Task: estimate the DFT-r2SCAN result for an O atom (bonded to 1 In and 2 Ga; to 1 In, 2 Ga and 1 Zn without the defect; 3.01 Å from the defect) at an O vacancy (charge 0; the missing O was bonded to 1 In, 1 Ga and 2 Zn; nearest metals In at 1.5 Å, Ga at 1.8 Å, Zn at 2.2 Å, Zn at 2.7 Å and Ga at 3.5 Å) in a-InGaZnO₄ model prepared by cooling at 3 K/ps (remark: such values missed their lab check; a learned potential made the glass; includes a lasting rearrangement of the glass).
Answer: ¹⁷O quadrupolar coupling constant C_Q -3.21 MHz and asymmetry parameter η of the electric field gradient tensor 0.68